Simulation summary

compound, space group, theory, result
LaPt4In6, I-42m, DFT (r2SCAN), Pt–In nearest-neighbor distance 2.65 Å; La–Pt nearest-neighbor distance 3.25 Å
ordered Cu2Ga0.5Al0.5, "C2/m, monoclinic", DFT (r2SCAN), reflectivity for light of wavelength 450 nm 59 %; reflectivity for light of wavelength 550 nm 65 %; reflectivity for light of wavelength 633 nm 67 %; reflectivity for light of wavelength 650 nm 68 %
MgPdBi, F-43m, DFT (r2SCAN), atomic volume 22 Å3/atom
CuGeTe4, "C2/m, monoclinic", r2SCAN+rVV10, intraband plasma frequency 6.63 eV; root-mean-square Fermi velocity 8.69 ×10⁵ m/s; λ × ρ0 10.2 ×10⁻¹⁶ Ω m²; lowest plasma frequency ωp 5.88 eV; Drude plasma energy (maximum over directions) 7.29 eV; resistivity × MFP along the best axis 8.63 ×10⁻¹⁶ Ω m²
Cu2IrY6, "Immm, orthorhombic", DFT (r2SCAN), number of electrons outside the atoms per formula unit 0.35
Ca2GeRhSn, "C2/m, monoclinic", DFT (r2SCAN), abs(CQ) for Ge 35.8 MHz; highest ν_NQR(Ge) 5.90 MHz
N6Zn, "C2, monoclinic", DFT (r2SCAN), K/μ 2.62; compressional wave velocity 3.50 km s⁻¹; sound velocity vT (shear mode) 1.76 km s⁻¹; mean sound speed 1.97 km s⁻¹; Debye temperature θD 243 K; κ_min 0.67 W/mK
GaMnO5Y, "Pbam, orthorhombic", r2SCAN+U shifted to the HSE06 gap, long-wavelength index of refraction 2.15; electronic part of the relative permittivity (εel) 4.63; n at 589 nm 2.23; long-wavelength Δn 0.127; birefringence at 589 nm 0.151; νd 20
Cs2FeMoS4, "Fddd, orthorhombic", r2SCAN+rVV10, saturation magnetisation μ_0M_s 0.099 T
Ru2TaGe, I4/mmm, DFT (r2SCAN), abs(CQ) for Ta 462 MHz; highest ν_NQR(Ta) 98.9 MHz; Vzz at the Ge nucleus 0.93 ×10²¹ V/m²; ηQ(Ge) 0.00; abs(CQ) for Ge 4.41 MHz; highest ν_NQR(Ge) 0.735 MHz
Hf3K2MnS8, "R3m, rhombohedral", hybrid DFT (HSE06), calculated electronic band gap 1.8 eV
C20H26O16Zn2, "P-1, triclinic", r2SCAN+rVV10, calculated direct band gap 2.94 eV